Relaxed structures from a DFT study of these cases:
- HfCl4 adsorbed on hydroxylated rutile SnO2(110), with 4.7 terminal OH and 4.7 bridging OH per nm²
- the reaction O-H* + HfCl4 → O-HfCl3* + HCl on hydroxylated rutile SnO2(110), with 4.7 terminal OH and 4.7 bridging OH per nm²

They can include metastable forms and reference structures, such as a clean host or a free molecule. Learned potentials proposed many of the starting structures, and made any amorphous part.

A slab (Cl4H24HfO108Sn48), relaxed in r2SCAN+rVV10 with the first 90 atoms held:
185
Lattice="11.7086 0 0 4.0184 10.9974 0 0 0 32.5" pbc="T T F"
H 0.828 0.143 6.003
H 3.453 1.976 6.006
H 6.062 3.806 6
H 8.692 5.643 6.003
H 11.317 7.475 6.007
H 13.927 9.304 6.001
O 2.922 1.295 6.444
O 5.537 3.125 6.444
O 8.164 4.962 6.444
O 10.786 6.794 6.445
O 13.402 8.622 6.445
O 4.319 10.459 6.444
H 6.565 1.755 6.693
H 9.187 3.588 6.692
H 11.807 5.422 6.694
H 2.718 7.256 6.695
H 5.341 9.089 6.694
H 7.963 10.921 6.693
O 7.095 1.01 7.107
O 9.716 2.843 7.107
O 12.337 4.676 7.109
O 3.249 6.51 7.108
O 5.871 8.343 7.108
O 8.492 10.176 7.108
O 9.669 0.12 8.24
O 12.29 1.953 8.241
O 3.202 3.786 8.242
O 5.824 5.618 8.24
O 8.445 7.452 8.241
O 11.066 9.284 8.242
Sn 2.659 1.777 8.392
Sn 5.279 3.61 8.392
Sn 7.901 5.443 8.391
Sn 10.522 7.275 8.392
Sn 13.143 9.109 8.392
Sn 4.056 10.942 8.392
Sn 8.5 1.793 8.464
Sn 11.122 3.626 8.466
Sn 2.034 5.459 8.466
Sn 4.655 7.292 8.465
Sn 7.277 9.125 8.466
Sn 9.898 10.958 8.466
O 4.719 1.633 8.638
O 7.339 3.466 8.635
O 9.961 5.299 8.638
O 12.582 7.132 8.638
O 3.494 8.965 8.635
O 6.116 10.798 8.637
O 7.262 0.776 9.745
O 9.883 2.609 9.745
O 12.504 4.442 9.746
O 3.417 6.274 9.746
O 6.038 8.107 9.745
O 8.659 9.94 9.746
O 11.658 0.071 10.449
O 5.192 3.738 10.449
O 7.813 5.57 10.449
O 2.571 1.904 10.45
O 10.434 7.403 10.45
O 13.056 9.236 10.45
Sn 1.314 0.911 11.747
O 5.114 1.058 11.712
Sn 3.936 2.744 11.747
O 7.735 2.891 11.712
Sn 6.556 4.577 11.747
O 10.356 4.724 11.713
Sn 9.178 6.41 11.747
O 12.977 6.557 11.713
Sn 11.799 8.243 11.747
O 3.89 8.39 11.713
Sn 14.42 10.076 11.748
O 6.511 10.223 11.714
Sn 7.173 0.904 11.802
Sn 9.794 2.737 11.802
Sn 12.415 4.57 11.802
Sn 3.328 6.403 11.802
Sn 5.949 8.236 11.802
Sn 8.57 10.069 11.802
O 9.226 0.759 11.857
O 11.847 2.592 11.857
O 2.76 4.425 11.858
O 5.381 6.258 11.858
O 8.002 8.091 11.858
O 10.623 9.924 11.857
O 2.657 1.782 13.054
O 5.278 3.615 13.054
O 7.899 5.448 13.054
O 10.52 7.28 13.054
O 13.141 9.114 13.054
O 4.054 10.947 13.054
O 7.129 0.967 13.848
O 9.752 2.8 13.848
O 12.372 4.634 13.848
O 3.281 6.469 13.847
O 5.903 8.303 13.847
O 8.523 10.133 13.848
O 5.796 5.661 15.049
Sn 11.7 0.015 15.101
O 9.645 0.159 15.067
Sn 2.611 1.848 15.1
O 12.267 1.996 15.062
Sn 5.232 3.68 15.102
O 3.177 3.828 15.056
Sn 7.853 5.513 15.097
Sn 4.622 7.341 15.149
Sn 10.475 7.347 15.099
O 8.42 7.496 15.057
Sn 13.093 9.178 15.103
O 11.039 9.326 15.054
Sn 5.842 0.009 15.154
O 4.667 1.695 15.182
Sn 8.467 1.843 15.161
O 7.289 3.526 15.175
Sn 11.091 3.681 15.16
O 9.912 5.365 15.177
Sn 13.712 5.51 15.155
O 12.533 7.194 15.181
O 3.443 9.027 15.189
Sn 7.243 9.175 15.155
O 6.067 10.861 15.179
O 9.832 2.695 16.446
O 7.195 0.846 16.451
O 12.453 4.544 16.458
O 3.353 6.375 16.456
O 5.963 8.205 16.45
O 8.589 10.03 16.461
O 7.778 5.622 17.141
O 11.647 0.101 17.158
O 2.545 1.938 17.16
O 5.153 3.785 17.154
O 10.417 7.455 17.157
O 13.019 9.262 17.165
O 7.682 2.941 18.25
O 5.067 1.096 18.326
O 10.331 4.782 18.26
O 6.442 10.258 18.345
Sn 1.287 0.959 18.445
Sn 3.913 2.774 18.434
Sn 6.542 4.607 18.435
Sn 9.159 6.439 18.42
O 12.979 6.633 18.374
O 3.849 8.441 18.401
Sn 14.384 10.127 18.422
Sn 7.133 0.963 18.511
Sn 9.752 2.805 18.508
Sn 12.379 4.638 18.524
Sn 3.311 6.447 18.518
Sn 5.91 8.275 18.506
Sn 11.766 8.278 18.458
Sn 8.512 10.117 18.526
O 9.201 0.807 18.554
O 11.839 2.641 18.62
O 2.745 4.45 18.627
O 5.372 6.278 18.573
O 7.981 8.107 18.6
O 10.577 9.948 18.68
O 11.672 0.045 19.743
O 2.677 1.748 19.805
O 5.292 3.576 19.773
O 7.957 5.402 19.757
O 10.549 7.235 19.801
O 13.074 9.226 19.756
H 8.472 4.673 20.216
H 11.076 6.498 20.233
H 3.159 1.021 20.276
H 5.785 2.905 20.302
O 9.494 3.276 20.445
O 7.011 1.456 20.463
O 12.158 5.138 20.466
O 5.738 8.353 20.549
O 8.034 10.394 20.477
O 3.333 6.645 20.569
H 13.459 9 20.638
H 4.042 10.646 20.645
H 8.918 2.619 20.865
H 6.454 8.912 20.903
H 11.707 4.452 20.977
H 2.615 6.124 20.967
H 6.935 0.707 21.062
H 8.736 10.246 21.119
Cl 14.839 9.491 22.109
Cl 5.996 5.476 22.184
Hf 4.628 7.404 22.205
Cl 3.005 6.466 23.643
Cl 6.073 8.655 23.597

A slab (H24O108Sn48), relaxed in r2SCAN+rVV10 with the first 90 atoms held:
180
Lattice="11.7086 0 0 4.0184 10.9974 0 0 0 32.5" pbc="T T F"
H 0.828 0.143 6.003
H 3.453 1.976 6.006
H 6.062 3.806 6
H 8.692 5.643 6.003
H 11.317 7.475 6.007
H 13.927 9.304 6.001
O 2.922 1.295 6.444
O 5.537 3.125 6.444
O 8.164 4.962 6.444
O 10.786 6.794 6.445
O 13.402 8.622 6.445
O 4.319 10.459 6.444
H 6.565 1.755 6.693
H 9.187 3.588 6.692
H 11.807 5.422 6.694
H 2.718 7.256 6.695
H 5.341 9.089 6.694
H 7.963 10.921 6.693
O 7.095 1.01 7.107
O 9.716 2.843 7.107
O 12.337 4.676 7.109
O 3.249 6.51 7.108
O 5.871 8.343 7.108
O 8.492 10.176 7.108
O 9.669 0.12 8.24
O 12.29 1.953 8.241
O 3.202 3.786 8.242
O 5.824 5.618 8.24
O 8.445 7.452 8.241
O 11.066 9.284 8.242
Sn 2.659 1.777 8.392
Sn 5.279 3.61 8.392
Sn 7.901 5.443 8.391
Sn 10.522 7.275 8.392
Sn 13.143 9.109 8.392
Sn 4.056 10.942 8.392
Sn 8.5 1.793 8.464
Sn 11.122 3.626 8.466
Sn 2.034 5.459 8.466
Sn 4.655 7.292 8.465
Sn 7.277 9.125 8.466
Sn 9.898 10.958 8.466
O 4.719 1.633 8.638
O 7.339 3.466 8.635
O 9.961 5.299 8.638
O 12.582 7.132 8.638
O 3.494 8.965 8.635
O 6.116 10.798 8.637
O 7.262 0.776 9.745
O 9.883 2.609 9.745
O 12.504 4.442 9.746
O 3.417 6.274 9.746
O 6.038 8.107 9.745
O 8.659 9.94 9.746
O 11.658 0.071 10.449
O 5.192 3.738 10.449
O 7.813 5.57 10.449
O 2.571 1.904 10.45
O 10.434 7.403 10.45
O 13.056 9.236 10.45
Sn 1.314 0.911 11.747
O 5.114 1.058 11.712
Sn 3.936 2.744 11.747
O 7.735 2.891 11.712
Sn 6.556 4.577 11.747
O 10.356 4.724 11.713
Sn 9.178 6.41 11.747
O 12.977 6.557 11.713
Sn 11.799 8.243 11.747
O 3.89 8.39 11.713
Sn 14.42 10.076 11.748
O 6.511 10.223 11.714
Sn 7.173 0.904 11.802
Sn 9.794 2.737 11.802
Sn 12.415 4.57 11.802
Sn 3.328 6.403 11.802
Sn 5.949 8.236 11.802
Sn 8.57 10.069 11.802
O 9.226 0.759 11.857
O 11.847 2.592 11.857
O 2.76 4.425 11.858
O 5.381 6.258 11.858
O 8.002 8.091 11.858
O 10.623 9.924 11.857
O 2.657 1.782 13.054
O 5.278 3.615 13.054
O 7.899 5.448 13.054
O 10.52 7.28 13.054
O 13.141 9.114 13.054
O 4.054 10.947 13.054
O 9.739 2.805 13.849
O 12.369 4.638 13.846
O 3.283 6.471 13.85
O 5.903 8.303 13.85
O 8.523 10.141 13.849
O 7.123 0.978 13.851
O 9.642 0.164 15.046
O 12.259 1.995 15.042
O 8.418 7.498 15.044
O 11.042 9.329 15.049
Sn 11.695 0.016 15.101
Sn 2.604 1.851 15.094
Sn 5.232 3.681 15.098
Sn 11.083 3.676 15.148
O 3.179 3.83 15.055
Sn 7.853 5.519 15.095
O 5.798 5.66 15.056
Sn 10.471 7.352 15.098
Sn 13.095 9.183 15.102
Sn 5.85 0.014 15.159
O 4.665 1.699 15.194
Sn 8.463 1.842 15.165
O 7.289 3.533 15.193
O 9.91 5.364 15.182
Sn 13.709 5.512 15.155
O 12.531 7.196 15.183
Sn 4.624 7.344 15.159
O 3.444 9.028 15.187
Sn 7.242 9.179 15.16
O 6.063 10.863 15.18
O 12.448 4.511 16.443
O 7.206 0.857 16.468
O 9.823 2.694 16.456
O 3.366 6.353 16.456
O 5.981 8.189 16.461
O 8.609 10.025 16.451
O 2.508 1.971 17.146
O 7.774 5.648 17.149
O 11.613 0.13 17.156
O 5.154 3.795 17.162
O 10.384 7.469 17.151
O 13.02 9.301 17.158
O 12.914 6.61 18.234
O 6.484 10.305 18.24
O 5.078 1.15 18.301
O 7.663 2.959 18.301
O 10.3 4.785 18.275
O 3.849 8.45 18.31
Sn 1.276 0.953 18.439
Sn 3.885 2.786 18.405
Sn 6.531 4.643 18.412
Sn 9.148 6.464 18.439
Sn 11.769 8.287 18.427
Sn 14.392 10.121 18.449
Sn 7.133 0.964 18.547
Sn 9.738 2.807 18.515
Sn 12.359 4.637 18.495
Sn 3.268 6.48 18.513
Sn 5.903 8.316 18.529
Sn 8.526 10.145 18.505
O 9.214 0.799 18.635
O 2.726 4.454 18.64
O 7.98 8.131 18.649
O 10.592 9.95 18.629
O 11.819 2.63 18.654
O 5.354 6.303 18.66
O 2.688 1.751 19.793
O 5.259 3.641 19.814
O 7.922 5.408 19.794
O 10.553 7.244 19.794
O 13.171 9.061 19.792
O 4.093 10.9 19.797
H 3.21 1.002 20.205
H 8.446 4.66 20.206
H 11.081 6.501 20.21
H 13.689 8.319 20.22
H 4.631 10.145 20.208
H 4.842 4.253 20.437
O 12.127 5.123 20.449
O 7.005 1.15 20.532
O 9.488 3.274 20.465
O 2.922 6.823 20.461
O 5.619 8.815 20.456
O 8.167 10.536 20.457
H 6.454 1.924 20.708
H 13.955 6.196 20.766
H 6.454 9.14 20.826
H 8.993 2.562 20.897
H 11.619 4.44 20.909
H 9.002 10.738 20.903

A slab (Cl3H23HfO108Sn48), relaxed in r2SCAN+rVV10 with the first 90 atoms held:
183
Lattice="11.7086 0 0 4.0184 10.9974 0 0 0 32.5" pbc="T T F"
H 0.828 0.143 6.003
H 3.453 1.976 6.006
H 6.062 3.806 6
H 8.692 5.643 6.003
H 11.317 7.475 6.007
H 13.927 9.304 6.001
O 2.922 1.295 6.444
O 5.537 3.125 6.444
O 8.164 4.962 6.444
O 10.786 6.794 6.445
O 13.402 8.622 6.445
O 4.319 10.459 6.444
H 6.565 1.755 6.693
H 9.187 3.588 6.692
H 11.807 5.422 6.694
H 2.718 7.256 6.695
H 5.341 9.089 6.694
H 7.963 10.921 6.693
O 7.095 1.01 7.107
O 9.716 2.843 7.107
O 12.337 4.676 7.109
O 3.249 6.51 7.108
O 5.871 8.343 7.108
O 8.492 10.176 7.108
O 9.669 0.12 8.24
O 12.29 1.953 8.241
O 3.202 3.786 8.242
O 5.824 5.618 8.24
O 8.445 7.452 8.241
O 11.066 9.284 8.242
Sn 2.659 1.777 8.392
Sn 5.279 3.61 8.392
Sn 7.901 5.443 8.391
Sn 10.522 7.275 8.392
Sn 13.143 9.109 8.392
Sn 4.056 10.942 8.392
Sn 8.5 1.793 8.464
Sn 11.122 3.626 8.466
Sn 2.034 5.459 8.466
Sn 4.655 7.292 8.465
Sn 7.277 9.125 8.466
Sn 9.898 10.958 8.466
O 4.719 1.633 8.638
O 7.339 3.466 8.635
O 9.961 5.299 8.638
O 12.582 7.132 8.638
O 3.494 8.965 8.635
O 6.116 10.798 8.637
O 7.262 0.776 9.745
O 9.883 2.609 9.745
O 12.504 4.442 9.746
O 3.417 6.274 9.746
O 6.038 8.107 9.745
O 8.659 9.94 9.746
O 11.658 0.071 10.449
O 5.192 3.738 10.449
O 7.813 5.57 10.449
O 2.571 1.904 10.45
O 10.434 7.403 10.45
O 13.056 9.236 10.45
Sn 1.314 0.911 11.747
O 5.114 1.058 11.712
Sn 3.936 2.744 11.747
O 7.735 2.891 11.712
Sn 6.556 4.577 11.747
O 10.356 4.724 11.713
Sn 9.178 6.41 11.747
O 12.977 6.557 11.713
Sn 11.799 8.243 11.747
O 3.89 8.39 11.713
Sn 14.42 10.076 11.748
O 6.511 10.223 11.714
Sn 7.173 0.904 11.802
Sn 9.794 2.737 11.802
Sn 12.415 4.57 11.802
Sn 3.328 6.403 11.802
Sn 5.949 8.236 11.802
Sn 8.57 10.069 11.802
O 9.226 0.759 11.857
O 11.847 2.592 11.857
O 2.76 4.425 11.858
O 5.381 6.258 11.858
O 8.002 8.091 11.858
O 10.623 9.924 11.857
O 2.657 1.782 13.054
O 5.278 3.615 13.054
O 7.899 5.448 13.054
O 10.52 7.28 13.054
O 13.141 9.114 13.054
O 4.054 10.947 13.054
O 7.129 0.966 13.848
O 9.752 2.8 13.849
O 12.369 4.632 13.847
O 3.284 6.471 13.843
O 5.905 8.302 13.848
O 8.524 10.131 13.849
Sn 11.699 0.015 15.105
O 9.647 0.159 15.067
Sn 2.611 1.847 15.1
O 12.266 1.995 15.065
Sn 5.232 3.678 15.096
O 3.175 3.828 15.053
Sn 7.855 5.513 15.098
Sn 13.709 5.509 15.142
O 5.799 5.661 15.055
Sn 4.627 7.342 15.149
Sn 10.474 7.346 15.101
O 8.42 7.495 15.058
Sn 13.095 9.178 15.103
O 11.04 9.324 15.062
Sn 5.842 0.008 15.158
O 4.666 1.693 15.172
Sn 8.469 1.844 15.157
O 7.291 3.528 15.177
Sn 11.091 3.679 15.161
O 9.913 5.362 15.174
O 12.532 7.195 15.18
O 3.445 9.027 15.189
Sn 7.242 9.175 15.158
O 6.064 10.86 15.183
O 7.205 0.85 16.445
O 3.345 6.376 16.437
O 9.834 2.693 16.451
O 12.447 4.551 16.458
O 5.965 8.209 16.46
O 8.584 10.027 16.459
O 5.155 3.77 17.142
O 7.794 5.622 17.148
O 11.641 0.104 17.174
O 2.539 1.941 17.159
O 10.417 7.435 17.161
O 13.028 9.266 17.166
O 5.064 1.105 18.266
O 7.696 2.938 18.252
O 10.325 4.783 18.291
Sn 1.293 0.959 18.45
Sn 3.917 2.776 18.434
Sn 6.542 4.597 18.412
Sn 9.155 6.443 18.445
O 12.985 6.636 18.386
Sn 11.763 8.285 18.444
O 3.829 8.438 18.393
Sn 14.383 10.126 18.436
O 6.44 10.252 18.372
Sn 7.127 0.96 18.504
Sn 9.757 2.801 18.513
Sn 12.381 4.642 18.523
O 5.365 6.254 18.503
Sn 3.319 6.437 18.483
Sn 5.914 8.265 18.525
Sn 8.517 10.131 18.525
O 9.199 0.804 18.592
O 11.842 2.643 18.63
O 2.747 4.448 18.613
O 7.995 8.121 18.638
O 10.583 9.951 18.614
O 11.681 0.043 19.77
O 2.692 1.746 19.804
O 5.318 3.573 19.782
O 7.925 5.398 19.784
O 10.558 7.24 19.806
O 13.066 9.219 19.761
H 3.217 1.012 20.239
H 5.846 2.836 20.21
H 8.448 4.66 20.216
H 11.09 6.512 20.24
O 6.885 1.444 20.447
O 9.49 3.268 20.455
O 12.185 5.132 20.473
O 5.673 8.215 20.489
O 8.321 10.64 20.472
O 3.366 6.574 20.558
H 13.256 8.914 20.685
H 4.236 10.782 20.69
H 6.349 0.774 20.897
H 8.962 2.589 20.9
H 2.535 6.219 20.919
H 11.723 4.445 20.973
H 7.877 9.959 20.994
Hf 4.428 7.904 21.878
Cl 13.762 8.277 22.535
Cl 4.797 10.193 22.629
Cl 5.441 6.487 23.406

A slab (Cl3H23HfO108Sn48), relaxed in r2SCAN+rVV10 with the first 90 atoms held:
183
Lattice="11.7086 0 0 4.0184 10.9974 0 0 0 32.5" pbc="T T F"
H 0.828 0.143 6.003
H 3.453 1.976 6.006
H 6.062 3.806 6
H 8.692 5.643 6.003
H 11.317 7.475 6.007
H 13.927 9.304 6.001
O 2.922 1.295 6.444
O 5.537 3.125 6.444
O 8.164 4.962 6.444
O 10.786 6.794 6.445
O 13.402 8.622 6.445
O 4.319 10.459 6.444
H 6.565 1.755 6.693
H 9.187 3.588 6.692
H 11.807 5.422 6.694
H 2.718 7.256 6.695
H 5.341 9.089 6.694
H 7.963 10.921 6.693
O 7.095 1.01 7.107
O 9.716 2.843 7.107
O 12.337 4.676 7.109
O 3.249 6.51 7.108
O 5.871 8.343 7.108
O 8.492 10.176 7.108
O 9.669 0.12 8.24
O 12.29 1.953 8.241
O 3.202 3.786 8.242
O 5.824 5.618 8.24
O 8.445 7.452 8.241
O 11.066 9.284 8.242
Sn 2.659 1.777 8.392
Sn 5.279 3.61 8.392
Sn 7.901 5.443 8.391
Sn 10.522 7.275 8.392
Sn 13.143 9.109 8.392
Sn 4.056 10.942 8.392
Sn 8.5 1.793 8.464
Sn 11.122 3.626 8.466
Sn 2.034 5.459 8.466
Sn 4.655 7.292 8.465
Sn 7.277 9.125 8.466
Sn 9.898 10.958 8.466
O 4.719 1.633 8.638
O 7.339 3.466 8.635
O 9.961 5.299 8.638
O 12.582 7.132 8.638
O 3.494 8.965 8.635
O 6.116 10.798 8.637
O 7.262 0.776 9.745
O 9.883 2.609 9.745
O 12.504 4.442 9.746
O 3.417 6.274 9.746
O 6.038 8.107 9.745
O 8.659 9.94 9.746
O 11.658 0.071 10.449
O 5.192 3.738 10.449
O 7.813 5.57 10.449
O 2.571 1.904 10.45
O 10.434 7.403 10.45
O 13.056 9.236 10.45
Sn 1.314 0.911 11.747
O 5.114 1.058 11.712
Sn 3.936 2.744 11.747
O 7.735 2.891 11.712
Sn 6.556 4.577 11.747
O 10.356 4.724 11.713
Sn 9.178 6.41 11.747
O 12.977 6.557 11.713
Sn 11.799 8.243 11.747
O 3.89 8.39 11.713
Sn 14.42 10.076 11.748
O 6.511 10.223 11.714
Sn 7.173 0.904 11.802
Sn 9.794 2.737 11.802
Sn 12.415 4.57 11.802
Sn 3.328 6.403 11.802
Sn 5.949 8.236 11.802
Sn 8.57 10.069 11.802
O 9.226 0.759 11.857
O 11.847 2.592 11.857
O 2.76 4.425 11.858
O 5.381 6.258 11.858
O 8.002 8.091 11.858
O 10.623 9.924 11.857
O 2.657 1.782 13.054
O 5.278 3.615 13.054
O 7.899 5.448 13.054
O 10.52 7.28 13.054
O 13.141 9.114 13.054
O 4.054 10.947 13.054
O 7.126 0.97 13.849
O 9.749 2.803 13.848
O 12.365 4.637 13.847
O 3.278 6.474 13.844
O 5.901 8.307 13.846
O 8.524 10.137 13.848
O 3.175 3.828 15.046
O 5.798 5.664 15.045
Sn 11.697 0.019 15.099
O 9.644 0.161 15.06
Sn 2.61 1.849 15.098
O 12.265 1.998 15.053
Sn 5.231 3.683 15.098
Sn 7.852 5.516 15.1
Sn 13.708 5.508 15.147
Sn 4.623 7.344 15.147
Sn 10.472 7.348 15.102
O 8.419 7.496 15.05
Sn 13.092 9.181 15.103
O 11.039 9.325 15.055
Sn 5.844 0.011 15.162
O 4.667 1.696 15.182
Sn 8.468 1.845 15.159
O 7.29 3.53 15.182
Sn 11.088 3.679 15.16
O 9.911 5.364 15.181
O 12.531 7.195 15.189
O 3.443 9.029 15.189
Sn 7.244 9.177 15.152
O 6.064 10.861 15.184
O 3.357 6.358 16.439
O 5.976 8.195 16.45
O 7.211 0.848 16.451
O 9.833 2.693 16.453
O 12.448 4.539 16.458
O 8.593 10.017 16.458
O 5.149 3.799 17.146
O 11.628 0.128 17.159
O 2.529 1.958 17.153
O 7.779 5.634 17.154
O 10.399 7.453 17.163
O 13.012 9.284 17.165
O 5.065 1.108 18.256
O 7.689 2.944 18.254
O 10.323 4.788 18.283
O 3.825 8.439 18.304
O 6.447 10.268 18.321
Sn 1.288 0.964 18.439
Sn 3.914 2.78 18.429
Sn 6.535 4.609 18.431
Sn 9.147 6.451 18.445
O 12.966 6.633 18.354
Sn 11.762 8.286 18.447
Sn 14.387 10.128 18.424
Sn 7.129 0.964 18.511
Sn 9.746 2.813 18.516
Sn 12.377 4.639 18.522
Sn 3.304 6.451 18.488
Sn 5.9 8.289 18.506
Sn 8.516 10.136 18.523
O 9.212 0.81 18.619
O 2.74 4.454 18.617
O 5.369 6.283 18.587
O 10.584 9.953 18.629
O 11.829 2.633 18.655
O 7.974 8.126 18.67
O 2.688 1.746 19.792
O 5.309 3.567 19.773
O 7.929 5.408 19.787
O 10.553 7.242 19.806
O 13.091 9.205 19.76
O 4.06 10.939 19.798
H 3.215 1.014 20.23
H 5.833 2.841 20.22
H 8.45 4.671 20.228
H 11.083 6.508 20.233
H 4.556 10.233 20.268
O 6.883 1.445 20.451
O 9.484 3.294 20.457
O 12.174 5.138 20.471
O 3.288 6.644 20.532
O 5.532 8.527 20.464
O 8.304 10.655 20.465
H 13.383 8.913 20.655
H 6.351 0.772 20.9
H 8.968 2.616 20.915
H 2.538 6.147 20.901
H 11.703 4.454 20.967
H 7.896 9.967 21.008
Hf 4.686 7.666 21.939
Cl 5.484 5.526 22.5
Cl 14.295 8.735 22.55
Cl 5.872 8.867 23.592
